First-principles data

Compound, Space group, Case, Method, Remark, Result
NbRuRhAl, P4mm, -, LAK, -, electronic density of states near the Fermi level (within about 0.2 eV) 0.574 states/eV per atom; mean Fermi velocity ⟨v_F⟩ 4.365 10⁵ m/s
IrPt2Cu, Pmmm, -, PBEsol+SOC, -, electronic density of states near the Fermi level (within about 0.2 eV) 1.049 states/eV per atom
YCu4Ag, F-43m, -, r2SCAN+D3(BJ), -, electronic density of states near the Fermi level (within about 0.2 eV) 0.567 states/eV per atom
TaWGeSi3, P4mm, biaxially strained by -1.6% in the (100) plane, r²SCAN, -, electronic density of states near the Fermi level (within about 0.2 eV) 0.216 states/eV per atom; strain energy 9.296 meV/atom; half-trace of the in-plane stress tensor (compression negative) -6.950 GPa
V4WFe, Cmmm, -, BEEF-vdW, -, electronic density of states near the Fermi level (within about 0.2 eV) 0.585 states/eV per atom
Zr3SiC, Pm-3m, -, OFR2, -, electronic density of states near the Fermi level (within about 0.2 eV) 0.787 states/eV per atom
Ti2Nb3CN4, P-6m2, -, WC, -, electronic density of states near the Fermi level (within about 0.2 eV) 0.526 states/eV per atom
ZrIrPdAl, F-43m, -, HSE, -, electronic density of states near the Fermi level (within about 0.2 eV) 0.425 states/eV per atom; mean Fermi velocity ⟨v_F⟩ 6.028 10⁵ m/s
PtPd3, I4/mmm, -, WC, -, electronic density of states near the Fermi level (within about 0.2 eV) 2.057 states/eV per atom; mean Fermi velocity ⟨v_F⟩ 2.657 10⁵ m/s; total-energy difference E − E_Pm-3m 5.23 meV/atom
Ta2WMo, Fm-3m, -, r²SCAN, -, electronic density of states near the Fermi level (within about 0.2 eV) 0.718 states/eV per atom; mean Fermi velocity ⟨v_F⟩ 6.757 10⁵ m/s
IrO2, P42/mnm, -1% uniaxial strain along [110], HSE, -, electronic density of states near the Fermi level (within about 0.2 eV) 0.381 states/eV per atom
CeLiGe, P6_3/mmc, -, rev-vdW-DF2, -, electronic density of states near the Fermi level (within about 0.2 eV) 2.283 states/eV per atom; electron spin polarization in an energy window around E_F 84.04 %; largest local spin magnetic moment μ_spin 0.724 μB
RuAl, P4mm, lattice parameters set to AgAl values, HSE, "doubtful: a control may not isolate what it is meant to, or may not be quite as described", electronic density of states near the Fermi level (within about 0.2 eV) 0.530 states/eV per atom
NbS, P-6m2, -, PBEsol+SOC, -, electronic density of states near the Fermi level (within about 0.2 eV) 0.596 states/eV per atom; mean Fermi velocity ⟨v_F⟩ 5.842 10⁵ m/s
BaAu2Ni, R-3m, -, r²SCAN, -, electronic density of states near the Fermi level (within about 0.2 eV) 0.650 states/eV per atom; mean Fermi velocity ⟨v_F⟩ 4.182 10⁵ m/s; direction-averaged Drude plasma frequency 4.438 eV; Drude ħω_p (ab-plane component) 5.248 eV; free-carrier plasma energy in the c direction 1.999 eV; direction-averaged ρλ 14.29 10⁻¹⁶ Ω m²
InGa3BSb5, R3m, -, HSE, -, electronic density of states near the Fermi level (within about 0.2 eV) 0.028 states/eV per atom
ordered Hf0.2Zr0.8, Immm, -, HSE, "doubtful: the cells may differ in a second way, such as a distortion that only some of them made, so their differences needn't come from the stated change", electronic density of states near the Fermi level (within about 0.2 eV) 0.595 states/eV per atom
FeSi2, Fm-3m, "+3.6% biaxial strain in the (001) plane, other dimensions held", MS-PBEl, -, electronic density of states near the Fermi level (within about 0.2 eV) 0.938 states/eV per atom; mean Fermi velocity ⟨v_F⟩ 3.889 10⁵ m/s; strain energy 36.39 meV/atom; half-trace of the in-plane stress tensor (compression negative) 11.66 GPa
AuPt, Pmmn, -, vdW-DF3-opt2, -, electronic density of states near the Fermi level (within about 0.2 eV) 1.018 states/eV per atom; mean Fermi velocity ⟨v_F⟩ 3.434 10⁵ m/s
Cu3Al, P63/mmc, -, rSCAN, -, electronic density of states near the Fermi level (within about 0.2 eV) 0.303 states/eV per atom
TaNi5, P-62m, "-4.5% uniaxial strain along [0001], other dimensions held", WC, -, electronic density of states near the Fermi level (within about 0.2 eV) 0.706 states/eV per atom
Ni2CuAl, I4/mmm, -, WC, -, electronic density of states near the Fermi level (within about 0.2 eV) 0.328 states/eV per atom; mean Fermi velocity ⟨v_F⟩ 6.707 10⁵ m/s; total-energy difference E − E_P4/mmm 12.27 meV/atom
ordered HgS0.25Se0.5Te0.25, P4/mmm, -, DFT-LDA, -, electronic density of states near the Fermi level (within about 0.2 eV) 0.554 states/eV per atom
Ca2La4CoNi3, Cm, biaxially strained by +1% in the (001) plane, r²SCAN, -, electronic density of states near the Fermi level (within about 0.2 eV) 0.813 states/eV per atom; strain energy 1.218 meV/atom; half-trace of the in-plane stress tensor (compression negative) 0.731 GPa
WMo2, Cmme, on the lattice of NbMo2, OFR2, -, electronic density of states near the Fermi level (within about 0.2 eV) 0.580 states/eV per atom
Hf2TiTe6, P-3m1, -, MS2, -, electronic density of states near the Fermi level (within about 0.2 eV) 0.344 states/eV per atom
Pt4Si3Ge, Pm, -3% uniaxial strain along [001], vdW-DF-cx, -, electronic density of states near the Fermi level (within about 0.2 eV) 0.240 states/eV per atom
SrNbO3, R-3c, -, AM05, -, electronic density of states near the Fermi level (within about 0.2 eV) 0.263 states/eV per atom
Ti2Mo2N3, C2/m, -, WC, -, electronic density of states near the Fermi level (within about 0.2 eV) 0.508 states/eV per atom
CaMg6Sc, P-6m2, -, DFT-LDA, -, electronic density of states near the Fermi level (within about 0.2 eV) 0.747 states/eV per atom
Ti4ZrN4, I4/m, "-4.5% biaxial strain in the (001) plane, other dimensions held", r2SCAN+SOC, -, electronic density of states near the Fermi level (within about 0.2 eV) 0.468 states/eV per atom
Zn2Ni3In, R-3m, -, r2SCAN+rVV10, -, electronic density of states near the Fermi level (within about 0.2 eV) 0.818 states/eV per atom